{"formula": "hydroxylated (101) surface of α-cristobalite SiO2, 4.9 OH nm⁻², all single silanols", "case": "reaction O-Fe(iPr-amd)* + H2O + H2O → O-Fe(OH)* + HiPr-amd + H2O (co-reactant's ligand exchange; following O-H* + Fe(iPr-amd)2 → O-Fe(iPr-amd)* + HiPr-amd; the grafted Fe is bonded to one O and one OH of the surface; iPr-amd = N,N'-diisopropylacetamidinato), A = 1.63 nm² per surface cell", "xc": "transition-state theory on rev-vdW-DF2//r²SCAN+rVV10", "remark": "r2SCAN+rVV10 missed its lab check on barriers; the products lie above the transition state", "log10 of the rate constant of crossing the barrier in s⁻¹ (from the adsorbed state, 100 °C)": 11.6, "log10 of the rate constant of crossing the barrier in s⁻¹ (from the adsorbed state, 200 °C)": 11.6, "log10 of the rate constant of crossing the barrier in s⁻¹ (from the adsorbed state, 300 °C)": 11.6, "log10 of the rate constant of crossing the barrier in s⁻¹ (from the adsorbed state, 400 °C)": 11.7}